Computed values

At the HSE06 level, BaCaZnAs2 (Cmc21) shows a V/N of 26.9 A^3/atom. At the HSE06 level, AlHfZr (#194) shows a V/N of 20.2 A^3/atom. At the TM level, BaCa3Au2O4Cl2 (Pm) shows a V/N of 20.3 A^3/atom. According to LDA, FePdTe2 (#164) (remark: doubtful) has a V/N of 19.1 A^3/atom.